r2SCAN+rVV10 predicts that tricarbonyl(trimethylenemethane)ruthenium adsorbed on Si(100)-(2×1):H with one H per dimer atom (1.18 nm² cell) has a shift in the slab cell's dipole moment caused by adsorption (positive end towards vacuum counted as positive) of 0.28 e Å, a ZPE correction to the adsorption energy of 0.01 eV and a harmonic adsorption entropy at 250 °C and 1 bar of -172 J/(mol K).
r2SCAN+rVV10 gives H2 adsorbed on bare W(110) (1.13 nm² cell) (remark: the adsorbed molecule has a nearly broken bond) a shift in the slab cell's dipole moment caused by adsorption (positive end towards vacuum counted as positive) of 0.10 e Å, a work-function shift on adsorption of -0.17 eV, a ZPE correction to the adsorption energy of 0.08 eV and a harmonic adsorption entropy at 250 °C and 1 bar of -110 J/(mol K).
r2SCAN+rVV10 predicts that RuO4 adsorbed on amorphous Ta2O5 with 4.7 OH per nm² (1.27 nm² cell) (remark: one patch of a glass that a learned potential made; the slab has a lower form) has a shift in the slab cell's dipole moment caused by adsorption (positive end towards vacuum counted as positive) of -0.11 e Å, a ZPE correction to the adsorption energy of 0.02 eV and a harmonic adsorption entropy at 250 °C and 1 bar of -146 J/(mol K).
r2SCAN+rVV10 gives bis(cyclopentadienyl)ruthenium adsorbed on non-crystalline TiO₂ with 4.1 surface OH groups per square nanometer (1.46 nm² cell) (remark: one patch of a glass that a learned potential made) a shift in the slab cell's dipole moment caused by adsorption (positive end towards vacuum counted as positive) of 0.29 e Å, a ZPE correction to the adsorption energy of 0.04 eV and a harmonic adsorption entropy at 250 °C and 1 bar of -161 J/(mol K).
r2SCAN+rVV10 gives tetrakis(dimethylamido)zirconium adsorbed on methylated amorphous SiO₂ with 2.8 Si-CH₃/nm² and 1.4 OH/nm² (model of SiOCH) (1.45 nm² cell) (remark: one patch of a glass that a learned potential made; the slab may have a lower form) a shift in the slab cell's dipole moment caused by adsorption (positive end towards vacuum counted as positive) of 0.38 e Å, a ZPE correction to the adsorption energy of 0.17 eV and a harmonic adsorption entropy at 250 °C and 1 bar of -274 J/(mol K).
r2SCAN+rVV10 gives H2 adsorbed on a full inhibitor layer of pyrrole (bound by pyrrole → C4H4N* + ½ H2; 4.0 per nm²) on bare Cu(111) (1.48 nm² cell) a shift in the slab cell's dipole moment caused by adsorption (positive end towards vacuum counted as positive) of -0.01 e Å, a work-function shift on adsorption of 0.01 eV, a ZPE correction to the adsorption energy of 0.04 eV and a harmonic adsorption entropy at 250 °C and 1 bar of -58 J/(mol K).
r2SCAN+rVV10 predicts that pinacolborane adsorbed on amorphous Si3N4 with 4.3 NH2 and 4.3 NH per nm² (1.16 nm² cell) (remark: one patch of a glass that a learned potential made; the slab has a lower form) has a shift in the slab cell's dipole moment caused by adsorption (positive end towards vacuum counted as positive) of -0.23 e Å, a ZPE correction to the adsorption energy of 0.07 eV and a harmonic adsorption entropy at 250 °C and 1 bar of -196 J/(mol K).
r2SCAN+rVV10 gives H2O adsorbed on a full inhibitor layer of ethanethiol (bound by EtSH + OH* → C2H5S* + H2O; 3.3 per nm²) on non-crystalline HfO₂ with 6.7 surface OH groups per square nanometer (1.19 nm² cell) (remark: one patch of a glass that a learned potential made; the reference surface relaxed to a lower form) a shift in the slab cell's dipole moment caused by adsorption (positive end towards vacuum counted as positive) of 0.16 e Å and a ZPE correction to the adsorption energy of 0.10 eV.
r2SCAN+rVV10 predicts that butanethiol adsorbed on non-crystalline RuO₂ skin on Ru(0001) carrying 3.8 OH groups per nm² (native oxide of ruthenium, modelled) (1.57 nm² cell) (remark: one patch of a glass that a learned potential made) has a shift in the slab cell's dipole moment caused by adsorption (positive end towards vacuum counted as positive) of 0.44 e Å, a work-function shift on adsorption of -0.50 eV, a ZPE correction to the adsorption energy of 0.07 eV and a harmonic adsorption entropy at 250 °C and 1 bar of -203 J/(mol K).
r2SCAN+rVV10 gives butanethiol adsorbed on clean Mo(110) (1.12 nm² cell) a shift in the slab cell's dipole moment caused by adsorption (positive end towards vacuum counted as positive) of 0.58 e Å, a work-function shift on adsorption of -0.96 eV, a ZPE correction to the adsorption energy of 0.02 eV and a harmonic adsorption entropy at 250 °C and 1 bar of -190 J/(mol K).
r2SCAN+rVV10 gives trimethoxy(propyl)silane adsorbed on AlN(0001), with NH2 on three in four of the top Al atoms and NH3 on the rest (1.00 nm² cell) (remark: the polar slab has an unscreened field) a shift in the slab cell's dipole moment caused by adsorption (positive end towards vacuum counted as positive) of 0.09 e Å, a ZPE correction to the adsorption energy of 0.02 eV and a harmonic adsorption entropy at 250 °C and 1 bar of -195 J/(mol K).
r2SCAN+rVV10 gives H2O adsorbed on a full inhibitor layer of (dimethylamino)trimethylsilane (bound by SiMe3(NMe2) + H* → SiC3H9* + C2H7N; 2.7 per nm²) on amorphous WO₃ with 4.1 × 10¹⁴ OH/cm² (model of W native oxide) (1.46 nm² cell) (remark: one patch of a glass that a learned potential made) a shift in the slab cell's dipole moment caused by adsorption (positive end towards vacuum counted as positive) of -0.10 e Å and a ZPE correction to the adsorption energy of 0.08 eV.
r2SCAN+rVV10 predicts that H2 adsorbed on hydroxylated monoclinic ZrO2(-111), with 4.5 bridging OH per nm², carrying the product of O-H* + RuCp2 → O-Ru(C5H5)* + CpH (1.33 nm² cell) (remark: the precursor's own reaction is doubtful) has a shift in the slab cell's dipole moment caused by adsorption (positive end towards vacuum counted as positive) of 0.02 e Å, a ZPE correction to the adsorption energy of 0.08 eV and a harmonic adsorption entropy at 250 °C and 1 bar of -87 J/(mol K).
r2SCAN+rVV10 gives trihydrido(trimethylamine)aluminium adsorbed on clean Ru(0001) (1.01 nm² cell) a shift in the slab cell's dipole moment caused by adsorption (positive end towards vacuum counted as positive) of 1.33 e Å, a work-function shift on adsorption of -2.41 eV, a ZPE correction to the adsorption energy of 0.04 eV and a harmonic adsorption entropy at 250 °C and 1 bar of -179 J/(mol K).
r2SCAN+rVV10 gives BCl3 adsorbed on Si₀.₅Ge₀.₅(100)-(2×1) slab with one H adsorbed on each atom of the surface dimers (1.22 nm² cell) (remark: one random arrangement of the alloy) a shift in the slab cell's dipole moment caused by adsorption (positive end towards vacuum counted as positive) of 0.01 e Å, a ZPE correction to the adsorption energy of 0.01 eV and a harmonic adsorption entropy at 250 °C and 1 bar of -138 J/(mol K).
r2SCAN+rVV10 gives RuO4 adsorbed on bare Pt(111) (1.07 nm² cell) (remark: a structure isn't fully relaxed) a shift in the slab cell's dipole moment caused by adsorption (positive end towards vacuum counted as positive) of -0.17 e Å, a work-function shift on adsorption of 0.29 eV, a ZPE correction to the adsorption energy of -0.01 eV and a harmonic adsorption entropy at 250 °C and 1 bar of -159 J/(mol K).
r2SCAN+rVV10 gives H2O adsorbed on a full inhibitor layer of (dimethylamino)trimethylsilane (bound by SiMe3(NMe2) + H* → SiC3H9* + C2H7N; 2.7 per nm²) on amorphous Al2O3 with 7.2 OH per nm² (1.11 nm² cell) (remark: one patch of a glass that a learned potential made; the slab has a lower form) a shift in the slab cell's dipole moment caused by adsorption (positive end towards vacuum counted as positive) of 0.25 e Å, a ZPE correction to the adsorption energy of 0.12 eV and a harmonic adsorption entropy at 250 °C and 1 bar of -156 J/(mol K).
r2SCAN+rVV10 predicts that tetrakis(dimethylamido)molybdenum adsorbed on pristine TiN(100) (1.16 nm² cell) (remark: crowded by its periodic images) has a shift in the slab cell's dipole moment caused by adsorption (positive end towards vacuum counted as positive) of -0.11 e Å, a work-function shift on adsorption of 0.13 eV, a ZPE correction to the adsorption energy of 0.11 eV and a harmonic adsorption entropy at 250 °C and 1 bar of -276 J/(mol K).